* Mo3VSe7Te [Cm, #8]: SOGGA11 density of states within about 0.4 eV of the Fermi energy 0.433 states/eV per atom
* WAl5 [P-1], neutral W vacancy, 36-atom cell: PBEsol density of states within about 0.4 eV of the Fermi energy 0.300 states/eV per atom
* Ag4TeSe2S3 [C2/m]: r²SCAN density of states within about 0.4 eV of the Fermi energy 0.473 states/eV per atom
* Y4ScS5 [I4/mmm, #139]: HSE06 density of states within about 0.4 eV of the Fermi energy 0.416 states/eV per atom